| crystal | symmetry | system | method | calculated band gap [eV] |
|---|---|---|---|---|
| CdNi2Br6 | P-31m | - | rVV10 | 0.9 |
| lead cadmium sulfide PbCd3S4 | Pm | - | hybrid DFT (HSE06) | 1.7 |
| potassium lanthanum hafnium oxide KLaHf2O6 | Amm2 | at a pressure of 2.5 GPa | HSE06@PBE | 5.4 |
| Cs2Li2NiPdSe4 | Pmm2 | - | hybrid DFT (HSE06) | 1.6 |
| KHCl2 | P21/m | in the TlHCl2 lattice | hybrid DFT (HSE06) | 6.7 |
| La4FeAg2 | C2/m | at 6 GPa | HSEsol+SOC | 0.0 |
| beta-Cu2As2O7 | - | [001] axis strained uniaxially by +1.6% | HSEsol | 3.0 |
| LiHTe | Pmc21 | - | DFT-PBEsol | 1.9 |